First-principles data

When HfTiNb2N4 (#25) is calculated with PET-MAD-S 1.6 (machine-learned potential), the bulk modulus B is 235 GPa.